Ni impurity in the Σ5 (001) twist GB of bcc Mo, 1 solute atom per 0.99 nm²; RPBE (remark: only its sign in r2SCAN was checked against measurements); Rice-Wang change in work of separation per solute atom, solute left in its as-cleaved position (negative if embrittling) -0.11 eV